Computed values

* hexagonal TbAgSn intermetallic in P63mc, #186: r²SCAN main component Vzz of the EFG tensor at Ag 1.69 ×10²¹ V/m², silver electric field gradient (EFG) asymmetry parameter 0.00, main component Vzz of the EFG tensor at Sn 6.08 ×10²¹ V/m², tin electric field gradient (EFG) asymmetry parameter 0.00
* tetragonal Sc2VPd9 intermetallic in P4/mmm, #123: r²SCAN max. atomic-sphere spin moment ms 1.60 μ_B
* orthorhombic W5NiIr6 intermetallic in Immm, #71: r²SCAN formation enthalpy -0.23 eV atom⁻¹
* orthorhombic Gd3NSe3 in Pnma, #62: r²SCAN Gd 5d electron count per atom (filled states) 1.5, VBM-referenced center of mass of the occupied Gd 5d partial DOS -2.28 eV, Gd 4f electron count per atom (filled states) 7.1, VBM-referenced center of mass of the occupied Gd 4f partial DOS -4.28 eV, N 2p electron count per atom (filled states) 4.0, VBM-referenced center of mass of the occupied N 2p partial DOS -1.63 eV
* rhombohedral Y2SbTe in R3m, #160: r²SCAN+rVV10 barycentre of the filled part of the Te 5s band referenced to the Fermi energy -12.22 eV, Te 5p electron count per atom (filled states) 4.6, barycentre of the filled part of the Te 5p band referenced to the Fermi energy -3.87 eV
* La2Ir2Al3 in C2/m: r²SCAN average volume per atom 20.9 Å³ per atom
* orthorhombic copper indium tin selenide CuInSn2Se5 in Cmc21, #36: r²SCAN+rVV10 bare plasma frequency ωpl 1.76 eV, Fermi velocity vF (rms) 2.79 ×10⁵ m/s, ρλ 51.7 ×10⁻¹⁶ Ω m², min. plasma freq. 0.48 eV, maximum plasma energy ħω_p 2.89 eV, product of resistivity and electron mean free path along the most favourable axis 20.5 ×10⁻¹⁶ Ω m²
* monoclinic barium manganese ruthenium oxide BaMn2Ru4O11 in C2/c, #15: r²SCAN+U second-order elastic constant C44 67.4 GPa, second-order elastic constant C55 73.8 GPa, second-order elastic constant C66 66.9 GPa, second-order elastic constant C15 3.5 GPa, second-order elastic constant C25 10.6 GPa, second-order elastic constant C35 -0.9 GPa